Calculated properties

With r2SCAN+rVV10, we obtain for the (001) surface plane of Cu2ZrS3 in C2/m, #12 (12.8 Å film) a surface energy of 0.62 J/m2. With HISS, we obtain for the (10-10) surface plane of Be2Re in P6_3/mmc, #194 (3.8 Å film) a vacuum work function of 4.76 eV. With r2SCAN meta-GGA, we obtain for Ag23AuSn8 in P4/mmm, #123 (remark: doubtful) an electronic DOS in a window of about ±0.4 eV centered on the Fermi energy of 0.275 states/eV per atom. Calculations on Sc8SnBi3 in I4mm, #107 with MACE-MPA-0 (machine-learned potential) yield a Voigt–Reuss–Hill shear modulus of 29.86 GPa, an E_VRH of 75.97 GPa, a maximum zone-centre vibrational frequency of the computational cell of 200.6 cm⁻¹, an enthalpy of mixing ΔH_mix from the P4/nmm end members Sc2Sn and Sc2Bi of -0.660 meV/atom, a Poisson's ratio from the Hill-averaged bulk and shear moduli of 0.272 and a longitudinal wave velocity of the polycrystalline aggregate of 3.909 km s⁻¹. With r2SCAN-L, we obtain for a substitutional C impurity at the P site (C_{P}) (next to 6 Ti) in HfTi3As2P2 in P3m1, #156 (1 in 8) (remark: doubtful: it includes the strain energy of another functional's geometry) a substitutional energy of 1.25 eV. Calculations on Ta2TiO6 in Cm, #8 with vdW-DF2 (remark: doubtful: it includes the strain energy of another functional's geometry) yield a formation energy per atom of -3.20 eV/atom. Calculations on Sr2CN2F2 in P-3m1, #164 with GGA-PBEsol yield a theoretical E_g^dir of 3.782 eV. With GGA-PBEsol, we obtain for the (110) surface plane of Fe3Co3Ni in I4mm, #107 (5.2 Å film) a vacuum work function of 4.74 eV. Calculations on a neutral Al-on-Cu antisite (Al_{Cu}) (site 1 of 2) in Cu3AlS4 in I-42m, #121 (40-atom cell, from the pure elements) with r2SCAN+D3(BJ)-ATM yield an energy of formation of -2.66 eV. Calculations on Mg2MoWSe8 in P2, #3 with AM05 yield a formation energy per atom of -0.43 eV/atom. Calculations on a (100) thin film of ScAuAg (about 9 Å thick) with HSE06 hybrid DFT yield a vacuum work function of 3.88 eV. With GGA-PBEsol, we obtain for the (010) surface plane of LaCoC in P2_1/c, #14 (6.2 Å film) an EA of 2.35 eV.